{"compound": "gas-phase reaction Cu(EtCp)2 → Cu(EtCp) + EtCp", "method": "PBE0-D3(BJ)", "remark": "not checked against measurements; the functionals disagree widely", "bond dissociation enthalpy at 298 K [kJ/mol]": 214.8, "reaction entropy at 298 K and 1 bar [J/(mol K)]": 195}
{"compound": "amorphous SiO2 with 4.1 OH/nm²", "system": "reaction O-H* + ZrCp(NMe2)3 → O-Zr(C5H5)(NMe2)2* + HNMe2 (with further changes of bonds; ZrCp(NMe2)3 = (cyclopentadienyl)tris(dimethylamido)zirconium), cell footprint 1.45 nm²", "method": "rev-vdW-DF2//r2SCAN+rVV10", "remark": "not checked against measurements; one patch of a glass that a learned potential made; other bonds change too; the slab has a lower form", "reaction energy (from the separated reactants to the separated products) [eV]": -2.08}
{"compound": "GaN", "system": "V_Ga-Sn_Ga complex, charge -1, spin 1/2, about C1 symmetry, nucleus: N with 3 Ga at 1.92 to 1.93 Å, with the most spin", "method": "HSE06", "isotropic ¹⁴N hyperfine coupling a [MHz]": 38.2, "axial ¹⁴N hyperfine coupling b (A∥ = a + 2b) [MHz]": 39.1, "quadrupole coupling eQVzz/h of ¹⁴N [MHz]": 4.19, "field-gradient asymmetry η": 0.02, "net spin on the atom (in its Voronoi cell) [electrons]": 0.860, "net s spin on the atom (in its PAW sphere) [electrons]": 0.024}
{"compound": "the gas-phase dissociative ionization e⁻ + AlF3(NHMe2) → AlF2(NHMe2)⁺ + F + 2 e⁻", "method": "B2GP-PLYP-D3(BJ)//ωB97X-D3(BJ)", "remark": "not checked against measurements", "thermochemical threshold energy at 0 K [eV]": 13.11}
{"compound": "the reaction AlHI2* → AlI2* + H* on Mo(110)", "method": "harmonic transition-state theory on r2SCAN+rVV10//rev-vdW-DF2", "remark": "the same calculation in rev-vdW-DF2 missed its lab check on barriers; a bond is so stretched that an adsorbate may be little more than its pieces; no saddle, as the path falls straight to the products; a reactant or product has no intact minimum; further bonds break past the saddle", "log10 of the forward rate constant in s⁻¹ (200 °C)": 11.4, "log10 of the forward rate constant in s⁻¹ (300 °C)": 11.7, "log10 of the forward rate constant in s⁻¹ (400 °C)": 11.9}
{"compound": "clean W(110) surface", "system": "reaction Ru(EtCp)2 → C14H17Ru* + H* (by C-H scission; Ru(EtCp)2 = bis(ethylcyclopentadienyl)ruthenium), 1.13 nm² slab cell, gas phase at 10 Pa", "method": "transition-state theory on rev-vdW-DF2//r2SCAN+rVV10", "remark": "this method missed its lab check on sticking probabilities; crowded by its periodic images", "log10 of the reverse rate constant in s⁻¹ (250 °C)": 4.4, "log10 of the reaction probability per collision (250 °C)": 0.0}
{"compound": "the Σ15 (5-12)[11-2] symmetric tilt grain boundary in diamond-cubic Si", "method": "PBEsol", "remark": "from thin grains and few k-points, so it can be tenths of an eV off; may depend on the cell's size", "highest occupied level relative to the bulk valence band maximum [eV]": -0.10, "lowest empty level relative to the bulk conduction band minimum [eV]": 0.17}
{"compound": "reaction Rh(MeCp)(chd)* + O* → Rh(cyclo[C(CH2)CHCHCHCH])(chd)* + OH* on Rh(211)", "system": "chd: 1,3-cyclohexadiene", "method": "r2SCAN+rVV10//rev-vdW-DF2", "remark": "the same calculation in rev-vdW-DF2 missed its lab check; the slab's lower magnetic state isn't used", "activation barrier from the separately adsorbed reactants [eV]": 0.91}
{"compound": "asymmetric [110] tilt grain boundary in fcc Cu with misorientation angle 12.7° and boundary planes (-6 6 7)/(-7 7 5)", "method": "r2SCAN", "remark": "a lower structure may exist; may depend on the cell's size", "excess volume per area [Å]": 0.23, "shortest Cu-Cu distance [Å]": 2.35}
{"compound": "gaseous HfCp2Cl2", "system": "name: dichlorobis(cyclopentadienyl)hafnium", "method": "ωB97M-V//ωB97X-D3(BJ)", "Hf 5d share of the extra electron's orbital in the relaxed anion [%]": 51, "C 2p share of the extra electron's orbital in the relaxed anion [%]": 26, "Cl 3p share of the extra electron's orbital in the relaxed anion [%]": 10, "share of the extra electron's orbital in the relaxed anion that lies outside the free atoms' occupied shells [%]": 10, "root-mean-square radius of the extra electron's orbital in the relaxed anion [Å]": 2.1}
{"compound": "ZrO2:Fe (Pca2₁, 18.8% cation-site substitution, 4.69% of O sites vacant for charge balance)", "system": "σ = 0, Zr26Fe6O61 SQS (one configuration), monodomain, direction 1 = longest axis, direction 3 = +P defined from the fluorite structure", "method": "r2SCAN+rVV10", "remark": "not checked against measurements", "elastic constant C11 [GPa]": 261, "elastic constant C22 [GPa]": 315, "elastic constant C33 [GPa]": 313, "elastic constant C23 [GPa]": 88, "elastic constant C13 [GPa]": 68, "elastic constant C12 [GPa]": 102}
{"compound": "aqueous equilibrium [Au(SO3)(H2O)]⁻ + SO3²⁻ ⇌ [Au(SO3)2]³⁻ + H2O", "system": "ligand, in any protonation state: sulfite", "method": "r2SCAN-D4/SMD//B3LYP-D4 with 12 explicit outer waters", "remark": "the same calculation in ωB97M-V/SMD missed its lab check; the method's mean absolute error on like measurements is 1.9 log units", "log10 of the binding constant at 25 °C": 8.6}